First-principles data

Calculations on dissociation of adsorbed CO into C* and O* on Mo(111) with optB88-vdW//rev-vdW-DF2 (remark: the same calculation in rev-vdW-DF2 missed its lab check) yield a barrier height from the adsorbed reactant to the transition state of 0.64 eV and a transition-state energy referenced to the vapor-phase reactant of -1.27 eV.

With PBE0-D3(BJ)//ωB97X-D3(BJ), we obtain for gaseous Te(OMe)⁺ (triplet, cation of: methoxotellurium) (remark: the singlet is spin-contaminated, so the true gap is probably about twice this) a singlet energy relative to the triplet (without ZPE) of 0.28 eV.

With r2SCAN, we obtain for a vacant O site near the interface of SiO₂ on both polar faces of GaN (3.6 Å into the amorphous SiO2 from interface 1, the Ga face, (0001), of GaN against SiO2, at a site bonded to 2 Si, Fermi level at the VBM of GaN, against O2 molecules) (remark: one site in one model; a nearby site is lower; a lower state of another sort isn't counted; not converged with the cell's size; not checked against measurements) a ΔEf, charge state +2 of 2.69 eV.

With HSE06, we obtain for As-site F in indium(III) arsenide (charge +2, F relaxed off the site) a smallest eigenvalue of the on-site force-constant matrix of F of 1.3 eV/Å², an on-site force constant of F along the intermediate principal axis of 2.4 eV/Å² and an on-site IFC of F (stiffest axis) of 5.6 eV/Å².

Calculations on the dissociation of gas-phase AsHF₂⁺ into AsF₂⁺ and H with ωB97M-V//ωB97X-D3(BJ) (remark: not checked against measurements) yield a fragmentation energy at 0 K of 0.94 eV.

Calculations on gaseous [Ga(NEtMe)]2 with PBE0-D3(BJ) yield a molecular dipole of 0.00 D, a highest occupied molecular orbital eigenvalue, ε_HOMO of -4.90 eV, a theoretical HOMO-LUMO energy gap of 3.67 eV, a zero point energy of 576.8 kJ/mol, a standard-state entropy at 298 K of 506 J/(mol K) and a harmonic frequency of the mode with the highest IR intensity of 2977 1/cm.

Calculations on gaseous MoOCl3 (name: trichlorooxomolybdenum) with ωB97X-D3(BJ) yield an energy of zero-point vibrations of 0.193 eV, a harmonic frequency of the softest vibrational mode of 39 1/cm and a highest harmonic frequency ω_max of 1117 1/cm.

With RPBE on rescaled r2SCAN geometries, we obtain for a freestanding 0.35-nm-thick (10-10)-oriented thin film of hexagonal vanadium disilicide in P6₂22 (5 atomic layers, both faces Si-terminated and cut 0.64 Å above the next Si layer) (remark: this method missed its lab check on elements' work functions) a work function of 4.51 eV.

Calculations on a Ga atom (bonded to 4 O; 2.80 Å from the defect) at interstitial H (charge -1; as a hydroxyl; nearest metals Ga at 2.4 Å, In at 2.6 Å, In at 2.6 Å, Ga at 2.8 Å and In at 2.9 Å) in amorphous indium-gallium oxide (2:1 In:Ga) with r2SCAN (remark: such values missed their lab check; a learned potential made the glass; metals trap two of the electrons, and in HSE06 such forms are almost never as stable as charge +1) yield a NQCC C_Q for Ga-71 of 16.4 MHz and an EFG tensor asymmetry of 0.79.

With r2SCAN, we obtain for Co on Si's site in diamond cubic Si in Fd-3m (net spin 2 μB at charge -1 and 3 μB at charge -2) (remark: one charge would lose its carrier to a band; this method missed its lab check) a (−/2−) double acceptor level above the valence band of 0.86 eV and a (−/2−) double acceptor level below the conduction band of -0.09 eV. In the lab, Si (Fd-3m) shows a defect level below the conduction band of 0.53 eV (for Co, acceptor, Co2- level).

With r2SCAN+rVV10//rev-vdW-DF2, we obtain for the surface dissociation step CH₃CH* + * → CH₃C* + H* on Co/Si-terminated CoSi₂(110) (remark: not checked against measurements) a reaction energy with each species adsorbed separately of 0.20 eV.

With HSE06 (partly with r2SCAN force constants), we obtain for alpha-aluminium oxide a highest phonon frequency ν_max of 27.1 THz, a direction-averaged vST of 6.18 km/s, an orientation-averaged fast shear wave velocity of 6.70 km/s and a directionally averaged longitudinal sound velocity of 11.0 km/s.

With r2SCAN, we obtain for wurtzite BeO (stress-free) an a-axis lattice parameter of 2.691 Å and a c-axis lattice parameter of 4.371 Å.

Calculations on the aqueous cleavage of the Ga-O bond of GaF2(H2O)-OGa(OH)2(H2O) (a cluster model of Ga2O3) by HF (3 further explicit waters, etchant at 1 mol/L, a path on which the metal first binds the new group) with r2SCAN-D4/SMD//B3LYP-D4 (remark: this method missed its lab check; includes the metal's uptake of water; the metal may hold too few waters; forms with a further bridge, which can be much lower, were left out) yield a relative Gibbs energy of the pre-reactive complex (25 °C, separated reactants as zero) of -27.7 kJ/mol, a Gibbs free energy difference ΔG at 25 °C of transition state 1 (Ga-F formation accompanied by H transfer) with respect to the sum of the isolated reactants of -15.5 kJ/mol, a relative Gibbs energy ΔG of the intermediate (bond uncleaved, incoming non-water group bound to the metal, 25 °C, separated reactants as zero) of -36.2 kJ/mol, a Gibbs energy of the Ga–O cleavage transition state (TS2) at 25 °C measured from the reactants at infinite separation of -16.5 kJ/mol and a Gibbs free energy of the product complex relative to the separated reactants at 25 °C of -33.2 kJ/mol.

Calculations on rutile-type TiO₂ ((111) film at +3% biaxial strain, space group Cc, the ideal rutile cell's axes a ≤ b) with LDA (remark: the same calculation in r2SCAN+rVV10 missed its lab check; functionals disagree on how polar it is; the cell is polar, so this may be a frozen ferroelectric's response; r2SCAN+rVV10 missed a lab check of how strain shifts anatase's soft mode; undoped rutile TiO2 comes out much too soft) yield a soft-mode wavenumber along a of 69 1/cm, a soft-mode frequency along the b axis of 69 1/cm, a soft-mode wavenumber along c of 47 1/cm, a fraction of the a-axis ionic permittivity due to the soft mode of 0.56, a fraction of the b-axis ionic permittivity due to the soft mode of 0.56 and a fraction of the c-axis ionic permittivity due to the soft mode of 0.18.

With RPBE, we obtain for a Cl interstitial in tetragonal Os₂Al₃ in I4/mmm (remark: not checked against measurements) a relative formation energy of Cl (most stable site = 0) under extreme Os-rich conditions, at which a native defect forms at no energy cost of 2.30 eV, a relative formation energy of Cl (most stable site = 0) under extreme Al-rich conditions, at which a native defect forms at no energy cost of 2.35 eV and a formation energy above that of the most favorable Cl site, for chemical potentials at the middle of their allowed range of 1.79 eV.

With HSE06 on r2SCAN+rVV10 geometries, we obtain for antipolar orthorhombic Pbca ZrO₂ with cation fractions of 3.12% indium and 3.12% niobium (stress-free, one quasi-random Zr30InNbO64 cell) (remark: not checked against measurements) a highest occupied electronic level measured from that of the polar Pca2_1 structure, with energies lined up at the anions of -0.13 eV and a CBO with respect to the polar Pca21 phase, aligned at the anions of -0.05 eV.

Calculations on the removal of one surface atom as TiO2(g) on initially bare TiN(100), after adsorbing 11.2 O per nm² (0.71 nm² cell) with rev-vdW-DF2//r2SCAN+rVV10 (remark: not checked against measurements; a rebuilt layer, which a real surface needn't reach; an upper bound; the slab may be too thin) yield an E_rem, lowest value among the sites found, any ligands sourced from the surface of 8.47 eV.

Calculations on the reaction RuCl2(CO)2* → RuCl2(CO)* + CO* on Ru(0001) precovered with 4.9 I per nm² (1.02 nm² cell) with harmonic transition-state theory on rev-vdW-DF2 (remark: this method missed its lab check on clean surfaces' barriers; the barrier may be too low, as DFT didn't follow the whole path) yield a log10 of the rate constant of the forward reaction in s⁻¹ at 200 °C of 5.8, a log10 of the rate constant of the forward reaction in s⁻¹ at 300 °C of 7.0, a log10 of the rate constant of the forward reaction in s⁻¹ at 400 °C of 7.8 and a log10 of the reverse rate coefficient in s⁻¹ per surface site at 300 °C, for unit coverages of the reacting species of -3.5.

With r2SCAN-D4//PBE0-D3(BJ), we obtain for the gas-phase reaction ZnCl(NHtBu) → ZnCl(NH2) + Me2C=CH2 (remark: not checked against measurements) a ΔH‡ (298 K), one step of 254.5 kJ/mol.

With a collision-limit estimate on ωB97M-V//PBE0-D3(BJ), we obtain for the gas-phase reaction Sn(iPr)(NMe2)3 → Sn(NMe2)3 + iPr (remark: not checked against measurements) an upper-limit estimate of log10(k∞ / s⁻¹) at T = 200 °C of -5.8, an upper-limit estimate of log10(k∞ / s⁻¹) at T = 300 °C of -1.2 and an upper-limit estimate of log10(k∞ / s⁻¹) at T = 400 °C of 2.0.

Calculations on Pt on a lattice site in germanium with HSE06 (remark: a charge may not be stable; a further charge may be stable; this method missed its lab check) yield a minimum stable charge state of -2 e.

Calculations on the reaction SiCl2(g) + H* → SiHCl2* (insertion in a surface bond) at a surface Si atom at a step's edge on H-covered 4H-SiC(000-1) with bilayer steps (2.62 nm² cell) with r2SCAN+rVV10 (remark: not checked against measurements) yield an Ea (relative to the adsorbed state) of 0.91 eV, a transition state energy with respect to the isolated reactants of 0.15 eV and a reverse barrier of 1.86 eV.

Calculations on a rutile TiO₂ supercell (8 formula units) with 1 Sc and 1 V substituting for Ti atoms (lowest arrangement found, stress-free, space group P1) with LDA (remark: not checked against measurements) yield a theoretical Eg of 1.64 eV.